{"compound": "hexagonal ScCu3Zn2", "space_group": "P6_3/mmc", "method": "DFT-r2SCAN", "bulk modulus B [GPa]": 114}
{"compound": "FeRh3", "space_group": "I4/mmm", "method": "DFT-r2SCAN", "bulk modulus B [GPa]": 244}
{"compound": "orthorhombic K2Au3", "space_group": "Immm", "method": "DFT-r2SCAN", "bulk modulus B [GPa]": 40}
{"compound": "V5Mo2", "space_group": "C2/m", "method": "DFT-r2SCAN", "bulk modulus B [GPa]": 214}
{"compound": "CaBi3Ru4O14", "space_group": "C2", "method": "DFT-r2SCAN", "bulk modulus B [GPa]": 150}
{"compound": "monoclinic AgHfTeO6", "space_group": "C2/c", "method": "DFT-r2SCAN", "bulk modulus B [GPa]": 82}
{"compound": "orthorhombic Rh2SbAs", "space_group": "Pmn2_1", "method": "DFT-r2SCAN", "bulk modulus B [GPa]": 159}
{"compound": "monoclinic Ti4ZnSn", "space_group": "C2/m", "method": "DFT-r2SCAN", "bulk modulus B [GPa]": 114}
{"compound": "rhombohedral Cr4Se3S3", "space_group": "R3", "method": "DFT-r2SCAN", "bulk modulus B [GPa]": 67}
{"compound": "C14H12ClN5", "space_group": "P-1", "method": "r2SCAN+rVV10", "bulk modulus B [GPa]": 13}
{"compound": "CoPd3Zn4", "space_group": "P4/mmm", "method": "DFT-r2SCAN", "bulk modulus B [GPa]": 155}
{"compound": "triclinic C3H14AgClN6OS3", "space_group": "P-1", "method": "r2SCAN+rVV10", "bulk modulus B [GPa]": 17}